- AlTi<sub>4</sub>SiC<sub>2</sub> [P-6m2]: DFT (r2SCAN) resistivity from phonons at 300 K (in the basal plane) 16.71 μΩ cm, resistivity from phonons at 300 K (along c) 29.15 μΩ cm, electron-phonon coupling constant λ 0.249, electrons' mean free path at 300 K 9.393 nm
- Be<sub>6</sub>Te<sub>5</sub>O [P31m]: DFT (PBEsol) static dielectric constant 10.5
- Mn2IrB2 [Cmmm]: DFT (r2SCAN) density of states within about 0.2 eV of the Fermi level 0.398 states/eV per atom, spin polarisation near the Fermi level 26.98 %, largest spin moment on one atom 3.077 μB
- Sn<sub>2</sub>AuNi [P-3m1]: DFT (PBEsol) density of states within about 0.2 eV of the Fermi level 0.441 states/eV per atom, mean Fermi velocity 7.489 10⁵ m/s, Drude plasma energy (mean over directions) 6.374 eV, Drude plasma energy (in the basal plane) 6.974 eV, Drude plasma energy (along c) 4.960 eV, resistivity times mean free path, ρλ (mean over directions) 10.29 10⁻¹⁶ Ω m²
- Pt<sub>2</sub>ZrS<sub>3</sub>Se<sub>3</sub> [P3m1]: vdW-DF3-opt2 density of states within about 0.2 eV of the Fermi level 0.090 states/eV per atom
- ZnMgBa<sub>6</sub>O<sub>8</sub> [R32]: r²SCAN+D4 volume 18.6 Å³/atom
- ZnAl2SnN4 [Pm]: PET-MAD-S 1.6+D3(BJ) (machine-learned potential) formation energy -0.87 eV/atom
- BAl<sub>4</sub>Sb<sub>5</sub> [Cm]: DFT (PBEsol) volume 26.6 Å³/atom